We ran r2SCAN on Mg$_2$SnS$_3$O [Cm, No. 8] and found that its volume is 21.5 Å³ per atom.

We ran vdW-DF2 on HfMnCu$_3$Zn [R3m, No. 160] (remark: not the ground state) and found that its formation energy is 0.01 eV per atom.

When Pd$_2$AgSn$_2$ [P$\bar{3}$m1, No. 164] is calculated with WC, the volume is 19.7 Å³ per atom.

We ran PBEsol on half-Heusler ZrCoAs ((001)-plane biaxial strain: -2.4%) and found that its lowest optical phonon at the zone centre (negative if imaginary) is 211.3 cm⁻¹, its mean lattice thermal conductivity at 300 K is 24.33 W/(m K), its lattice thermal conductivity across the c axis at 300 K is 25.06 W/(m K), its lattice thermal conductivity along the c axis at 300 K is 22.87 W/(m K) and its mean lattice thermal conductivity at 300 K with a single isotope of each element is 25.07 W/(m K).

We ran PBEsol on RbMgAgTe2 [I-4m2] (+1% uniaxial strain along [001]) (remark: doubtful: two programs disagree under PBEsol) and found that its birefringence (extraordinary less ordinary index) is -0.137.

When SrCaAu$_2$Al$_2$ [P$\bar{3}$m1, No. 164] is calculated with HSE06 (remark: without LO-TO splitting), the highest zone-center phonon is 272 cm⁻¹.

We ran r2SCAN on BAl$_3$Sb$_4$ [R3m, No. 160] (at 1.5 gigapascals) (remark: without LO-TO splitting) and found that its highest zone-center phonon is 554 cm⁻¹.

We ran optB86b-vdW on ZrTa$_2$Hf$_3$ [P4/mmm, No. 123] and found that its theoretical band gap is 0.00 eV.

When SrGeF6 [Fm-3m] is calculated with LAK, the theoretical band gap is 7.03 eV.

When PbSi2CGe2 [P3m1] (+2% biaxial strain in the (11-20) plane) is calculated with r2SCAN, the lattice constant a is 3.914 Å, the lattice constant c is 9.651 Å, the density is 5.534 g/cm³, the mean distance to the nearest neighbour is 2.220 Å, the shortest distance from C to its first shell of neighbours is 1.882 Å and the longest distance from C to its first shell of neighbours is 1.882 Å.

We ran LAK on NiCu$_2$Al [P4/mmm, No. 123] (lattice parameters set to TiCu$_2$Al values) and found that its magnetic moment is 0.00 μB per atom.

We ran r2SCAN+D3(BJ)-ATM on La$_2$Au$_4$ZnCd$_3$ [C222, No. 21] and found that its theoretical band gap is 0.00 eV.

When NiPt$_2$Rh [P4/mmm, No. 123] is calculated with LDA, the theoretical band gap is 0.00 eV.

We ran TASK on PtAgCu$_3$ [R3m, No. 160] and found that its density of states within about 0.2 eV of the Fermi level is 0.298 states/eV per atom.

When GaAl$_7$N$_4$As$_4$ [R3m, No. 160] is calculated with HSE12s+SOC, the theoretical band gap is 0.00 eV.

When CsNaZnO2 [C2/c] is calculated with r2SCAN, the formation energy is -1.50 eV per atom.